Simulation summary

[DD-PBE0 on HSE06 geometries] corundum (Al2O3), zinc–zinc defect pair (Zn_Al–Zn_Al), q = 0, S = 1, ~Ci (remark: HSE06, which gave the structure, may spread the hole too far): N↑ − N↓ summed over all Al atoms = -0.03 electrons, N↑ − N↓ summed over all O atoms = 1.93 electrons, N↑ − N↓ summed over all Zn atoms = 0.10 electrons